Calculated properties

Within r²SCAN, an O vacancy holding one H (charge +1) in amorphous Ga-Zn oxide (Ga:Zn = 1:5) (remark: not checked against measurements; a learned potential made the glass; with the core hole its sign may differ; some sites include a lasting rearrangement of the glass) is found to have a 1σ scatter in the initial-state O 1s XPS binding-energy shift among 22 sites, each averaged over the O within 4 Å of the defect, relative to the same atoms without it of 0.13 eV.